DFT results

With RPBE, we obtain for Al in place of Ti at the (131) twin boundary in C54-phase TiSi2 (1.37 solute atoms per nm², with a the shortest axis and c the longest) (remark: not checked against measurements) a ΔE_seg, most stable site, referenced to the like site in bulk TiSi2 (negative for binding) of -0.59 eV.